Calculations on Al2InAs2Sb (space group Cm) with PBEsol yield a calculated lowest direct band-gap energy E_dir of 0.734 eV. With PET-OMat-S+D3(BJ) (machine-learned potential), we obtain for SbAs3Se6 (space group P2_1/m) an average volume per atom of 24.6 A^3/atom. Calculations on GeC (space group P3m1) with rev-vdW-DF2 yield an electronic density of states near the Fermi level (within about 0.2 eV) of 0.194 states/eV per atom. With PET-OMat-S (machine-learned potential), we obtain for VTiZrN3 (space group P3m1) (+2.4% biaxial strain in the (0001) plane, other dimensions held) an E_strain of 17.62 meV/atom and an average in-plane stress (σxx + σyy)/2 (tensile > 0) of 10.98 GPa.